First-principles data

[B3LYP-D4/C-PCM with no outer waters] [Y(NH₂OH)(H₂O)₇]³⁺ dissolved in water, square antiprismatic, singlet, ligand bound by 1 O on N, protonated at amine N; ligand, in any protonation state: hydroxylamine: bond length from Y to the ligand's O on N = 2.262 Å, shortest bond length from Y to water = 2.398 Å, longest bond length from Y to water = 2.470 Å